Simulation summary

Calculations on orthorhombic BaCaAl4Ga4 (space group Cmmm, no. 65) with GGA-PBEsol yield a calculated band gap of 0.0 eV.

With WC, we obtain for hexagonal AgIn (11-20) (space group P-6m2, no. 187) (thickness t = 9.7 Å) a DOS within ~0.2 eV of E_F of 0.376 states/eV per atom.

With r²SCAN, we obtain for S substituting for N in theta-TaN (space group P-6m2) (1 in 18) a DOS within ~0.4 eV of E_F of 0.074 states/eV per atom.

With r²SCANh, we obtain for the (11-20) surface of Zn4SSe3 (space group R3m) (9.8 Å film) a calculated lowest direct bandgap of 3.118 eV.